Computed values

DFT (r2SCAN) predicts that orthorhombic ZrTi2 in Cmcm, #63 has a Bader partial charge averaged over Zr sites of -0.24 e and a Bader partial charge averaged over Ti sites of 0.12 e. DFT (r2SCAN) predicts that La4MgZn in P4/mmm has a Bader partial charge averaged over La sites of 0.49 e, a Bader partial charge averaged over Mg sites of -0.65 e and a Bader partial charge averaged over Zn sites of -1.31 e. DFT (r2SCAN) gives sabinaite (Na4Zr2TiO4(CO3)4) a Bader partial charge averaged over Na sites of 0.90 e, a Bader partial charge averaged over Zr sites of 2.71 e, a Bader partial charge averaged over Ti sites of 2.38 e, a Bader partial charge averaged over C sites of 2.36 e and a Bader partial charge averaged over O sites of -1.30 e. DFT (r2SCAN) gives tetragonal Ru2MnAl in P4/mmm, #123 a Bader partial charge averaged over Ru sites of -1.37 e, a Bader partial charge averaged over Mn sites of 0.71 e and a Bader partial charge averaged over Al sites of 2.03 e. DFT (r2SCAN) gives monoclinic CdS2O7 in P21/c, #14 a Bader partial charge averaged over Cd sites of 1.54 e, a Bader partial charge averaged over S sites of 4.02 e and a Bader partial charge averaged over O sites of -1.37 e. r2SCAN+U gives orthorhombic Na2AgCuCl5 in Cmc21, #36 a Bader partial charge averaged over Na sites of 0.90 e, a Bader partial charge averaged over Ag sites of 0.72 e, a Bader partial charge averaged over Cu sites of 0.84 e and a Bader partial charge averaged over Cl sites of -0.67 e. DFT (r2SCAN) predicts that orthorhombic Sc2ZrAs in Cmcm, #63 has a Bader partial charge averaged over Sc sites of 1.23 e, a Bader partial charge averaged over Zr sites of -0.38 e and a Bader partial charge averaged over As sites of -2.08 e. r2SCAN+rVV10 predicts that triclinic C30H36Cl4Mn2N6 in P-1, #2 has a Bader partial charge averaged over N sites of -1.29 e, a Bader partial charge averaged over H sites of 0.05 e, a Bader partial charge averaged over Mn sites of 1.41 e, a Bader partial charge averaged over C sites of 0.20 e and a Bader partial charge averaged over Cl sites of -0.76 e. DFT (r2SCAN) predicts that Na5NdW4O16 in I41/a has a Bader partial charge averaged over Na sites of 0.90 e, a Bader partial charge averaged over Nd sites of 2.33 e, a Bader partial charge averaged over W sites of 2.96 e and a Bader partial charge averaged over O sites of -1.17 e. DFT (r2SCAN) predicts that cubic AcGaO3 in Pm-3m, #221 has a Bader partial charge averaged over Ga sites of 2.00 e, a Bader partial charge averaged over Ac sites of 2.29 e and a Bader partial charge averaged over O sites of -1.43 e. DFT (r2SCAN) gives hexagonal Sr2Ca3Ga5Si5 in P-6m2, #187 a Bader partial charge averaged over Sr sites of 1.34 e, a Bader partial charge averaged over Ca sites of 1.37 e, a Bader partial charge averaged over Ga sites of -0.46 e and a Bader partial charge averaged over Si sites of -0.89 e. DFT (r2SCAN) gives hexagonal Tb5Tl3 in P63/mcm, #193 a Bader partial charge averaged over Tb sites of 1.21 e and a Bader partial charge averaged over Tl sites of -2.02 e. DFT (r2SCAN) gives tetragonal La3Zn2In in P4/mmm, #123 a Bader partial charge averaged over La sites of 1.14 e, a Bader partial charge averaged over Zn sites of -1.13 e and a Bader partial charge averaged over In sites of -1.15 e. DFT (r2SCAN) gives tetragonal BaTaO2N in P4/mmm, #123 a Bader partial charge averaged over Ba sites of 1.53 e, a Bader partial charge averaged over Ta sites of 2.83 e, a Bader partial charge averaged over O sites of -1.35 e and a Bader partial charge averaged over N sites of -1.66 e. DFT (r2SCAN) gives monoclinic Ag3TaI2F6 in C2/m, #12 a Bader partial charge averaged over Ag sites of 0.50 e, a Bader partial charge averaged over Ta sites of 3.28 e, a Bader partial charge averaged over I sites of -0.24 e and a Bader partial charge averaged over F sites of -0.71 e. r2SCAN+rVV10 gives orthorhombic MgCdTe2 in Pmn21, #31 a Bader partial charge averaged over Mg sites of 1.60 e, a Bader partial charge averaged over Cd sites of 0.62 e and a Bader partial charge averaged over Te sites of -1.11 e. DFT (r2SCAN) predicts that BaSr(CO3)2 in C2/c has a Bader partial charge averaged over Ba sites of 1.68 e, a Bader partial charge averaged over Sr sites of 1.70 e, a Bader partial charge averaged over C sites of 2.34 e and a Bader partial charge averaged over O sites of -1.34 e. DFT (r2SCAN) predicts that orthorhombic EuCuScS3 in Cmcm, #63 has a Bader partial charge averaged over Eu sites of 1.52 e, a Bader partial charge averaged over Cu sites of 0.41 e, a Bader partial charge averaged over Sc sites of 1.84 e and a Bader partial charge averaged over S sites of -1.26 e. DFT (r2SCAN) predicts that TiMnIrGa in I-4m2 has a Bader partial charge averaged over Ti sites of 1.38 e, a Bader partial charge averaged over Mn sites of 0.41 e, a Bader partial charge averaged over Ir sites of -1.88 e and a Bader partial charge averaged over Ga sites of 0.09 e. DFT (r2SCAN) predicts that orthorhombic Cs2PbZrO4 in Pmmn, #59 has a Bader partial charge averaged over Cs sites of 0.82 e, a Bader partial charge averaged over Pb sites of 1.27 e, a Bader partial charge averaged over Zr sites of 2.44 e and a Bader partial charge averaged over O sites of -1.34 e. DFT (r2SCAN) gives tetragonal CoCuP in P4/nmm, #129 a Bader partial charge averaged over Co sites of 0.13 e, a Bader partial charge averaged over Cu sites of 0.38 e and a Bader partial charge averaged over P sites of -0.52 e. r2SCAN+rVV10 predicts that triclinic C9H7I2Mo in P-1, #2 has a Bader partial charge averaged over Mo sites of 1.10 e, a Bader partial charge averaged over C sites of -0.09 e, a Bader partial charge averaged over H sites of 0.07 e and a Bader partial charge averaged over I sites of -0.39 e. DFT (r2SCAN) predicts that orthorhombic SrSc2Ga4 in Immm, #71 has a Bader partial charge averaged over Sr sites of 1.32 e, a Bader partial charge averaged over Sc sites of 1.51 e and a Bader partial charge averaged over Ga sites of -1.09 e. DFT (r2SCAN) gives orthorhombic MgZrN2 in Pnma, #62 a Bader partial charge averaged over Mg sites of 1.71 e, a Bader partial charge averaged over Zr sites of 2.31 e and a Bader partial charge averaged over N sites of -2.01 e.